At the PBEsol level, neutral V_C (site 2 of 2) in 4H-silicon carbide (space group P6_3mc, hexagonal) (32-atom cell, Si-rich) shows a defect formation enthalpy ΔH_f of 3.34 eV. According to r2SCAN+D3(BJ), neutral Al_Te (4-fold site) in NaAlTe2 (space group Amm2, orthorhombic) (36-atom cell, from the pure elements) (remark: doubtful: it includes the strain energy of another functional's geometry) has a defect formation enthalpy ΔH_f of 2.80 eV. According to r2SCAN, a neutral H interstitial in Ta3Ti (space group Fm-3m) (32-atom cell, Ti-rich) (remark: doubtful: it includes the strain energy of another functional's geometry) has a defect formation enthalpy ΔH_f of -0.59 eV. According to PET-OMat-S (machine-learned potential), neutral V_Ti in TiW2 (space group Cmmm, orthorhombic) (36-atom cell, W-rich) has a defect formation enthalpy ΔH_f of 3.44 eV. According to PBEsol, a neutral Ge vacancy (site 1 of 2) in ScGe2NbO8 (space group I-4) (24-atom cell, from the pure elements) has a defect formation enthalpy ΔH_f of 10.57 eV. According to MACE-MPA-0 (machine-learned potential), neutral V_O (site 4 of 6) in Mg3CdZn4O8 (space group Pm, monoclinic) (32-atom cell, from the pure elements) has a defect formation enthalpy ΔH_f of 4.11 eV. According to PBEsol, a neutral W vacancy (site 2 of 3) in W3MoO12 (space group P4mm) (32-atom cell, from the pure elements) has a defect formation enthalpy ΔH_f of 19.12 eV. According to PET-MAD-S 1.6 (machine-learned potential), neutral Se_Sn (next to 6 S) in ordered SnS1.75Se0.25 (space group R3m, rhombohedral) (24-atom cell, from the pure elements) has a defect formation enthalpy ΔH_f of 2.65 eV.